DFT results

We ran r2SCAN on KNaBi8O12I2 (Immm) (remark: doubtful: the cell and its end members may not have kept one structure) and found that its energy of mixing from KBi4O6I and NaBi4O6I in the P6/mmm structure is 0.048 meV/atom.